Simulation summary

Formula; Case; Theory; Remark; Hf 4f7/2 core-level shift with respect to the substrate line [eV]
clean (-111) face of HfO2 in the monoclinic phase; "surface Hf atom (bonded to 6 O and H, and to C of the adsorbate; 1.5 Å below the adsorbate-free surface's top heavy atom) beside intact adsorbed ZrCp(NMe2)3, coverage = 0.76/nm2"; HSE06 ΔSCF on r2SCAN+rVV10 geometries; "its lab check passed, but had no case like this; less sure for a transition metal in a compound"; 0.06